DFT results

Formula & Symmetry & Case & Method & Remark & Result \\
\hline
Pt2MnSe6 & - & neutral missing Pt atom in a sheet, 27-atom cell & GGA-PBEsol & - & calculated widest gap near the Fermi level 0.227 eV; calculated gap between filled and empty levels 0.227 eV \\
ordered Ba0.875Ca0.125Pb2 & No. 6 & - & PET-MAD-S 1.6 (machine-learned potential) & - & bulk modulus 22 GPa \\
Pb2CaO2Cl2 & No. 12 & 2D form, 2 layers & r2SCAN+rVV10 & - & electron effective mass 0.44 electron masses \\
In7P2As2Sb3 & No. 119 & S-on-Sb substitution (site 1 of 2), 1 in 6 & DFT-LDA & doubtful: it includes the strain energy of another functional's geometry & substitution energy -0.43 eV \\
AlZnNi4Hf2 & No. 164 & (10-10) surface, 10.5 Å film & DFT-LDA & - & work function 3.69 eV \\
ZrOsAs & P31m & neutral C interstitial, 27-atom cell, from the pure elements & HSE & doubtful: it includes the strain energy of another functional's geometry & formation energy 0.81 eV \\
Ag4Zn3 & I4/mmm & - & r²SCAN & doubtful & density of states within about 0.4 eV of the Fermi level 0.277 states/eV per atom \\
Al2ScSi & No. 119 & - & PET-MAD-S 1.6 (machine-learned potential) & - & volume 16.5 Å³ per atom \\
AlIn2PAs2 & No. 119 & neutral missing In atom, 30-atom cell, from the pure elements & r²SCAN & - & formation energy 4.44 eV \\
Al4Mo3Ti5N4 & No. 156 & - & GGA-PBEsol & - & formation energy -0.94 eV per atom \\
TlRb4F5 & No. 79 & neutral missing Tl atom, 40-atom cell, from the pure elements & r²SCAN & - & formation energy 2.20 eV \\
PtRuTa2 & No. 12 & (0 0 1) surface, 4.8 Å film & BEEF-vdW & doubtful: it includes the strain energy of another functional's geometry & surface energy 2.07 J/m² \\